* the product complex of the gas-phase protolysis RhCl2I + HI → RhClI2 + HCl, triplet: r2SCAN-D4//ωB97X-D3(BJ) (remark: not checked against measurements) relative enthalpy at 298 K (vs. separated reactants) -73.2 kJ/mol
* reactant complex of the gas-phase abstraction Ti(CH3CH(CH3)O)4 + H → Ti(CH3CH(CH3)O)3(CH3C(CH3)O) + H2, calculated as a doublet: ωB97M-V//ωB97X-D3(BJ) (remark: not checked against measurements) relative enthalpy at 298 K (vs. separated reactants) 0.8 kJ/mol
* pre-reactive complex for gas-phase ligand exchange between InCl3 and SiH2I2 to form InCl2I and SiH2ClI, multiplicity = 1: r2SCAN-D4//ωB97X-D3(BJ) (remark: not checked against measurements) relative enthalpy at 298 K (vs. separated reactants) -43.7 kJ/mol
* reactant complex (RC) for the insertion reaction InF3 + SiHCl → In(SiHClF)F2 in the gas phase, multiplicity = 1: r2SCAN-D4//ωB97X-D3(BJ) (remark: not checked against measurements) relative enthalpy at 298 K (vs. separated reactants) -172.2 kJ/mol
* pre-reactive complex for gas-phase ligand exchange between TaH2(CH3O)3 and AlH3 to form TaH3(CH3O)2 and AlH2(CH3O), multiplicity = 1: PBE0-D3(BJ)//ωB97X-D3(BJ) (remark: not checked against measurements) relative enthalpy at 298 K (vs. separated reactants) -155.7 kJ/mol
* pre-reactive complex for the protonolysis reaction MoO2Cl2 + CH3SH → MoO2(CH3S)Cl + HCl in the gas phase, multiplicity = 1: PBE0-D3(BJ)//ωB97X-D3(BJ) (remark: not checked against measurements) relative enthalpy at 298 K (vs. separated reactants) -36.9 kJ/mol
* reactant complex (RC) of the oxidative addition RuH2(PF3)3(g) + CH3OH(g) → RuH3(CH3O)(PF3)3(g), multiplicity = 1: r2SCAN-D4//ωB97X-D3(BJ) (remark: not checked against measurements) relative enthalpy at 298 K (vs. separated reactants) -90.8 kJ/mol
* product adduct in the gas-phase ligand-exchange reaction of In(CH3)3 with SnCl4 to give In(CH3)2Cl and Sn(CH3)Cl3, multiplicity = 1: PW6B95-D3(BJ)//ωB97X-D3(BJ) (remark: not checked against measurements) relative enthalpy at 298 K (vs. separated reactants) -145.7 kJ/mol
* encounter complex of Al(CH3)2Cl and CH3C(O)OH in the gas-phase protolysis yielding Al(CH3C(O)O)(CH3)2 and HCl, multiplicity = 1: PW6B95-D3(BJ)//ωB97X-D3(BJ) (remark: not checked against measurements) relative enthalpy at 298 K (vs. separated reactants) -119.5 kJ/mol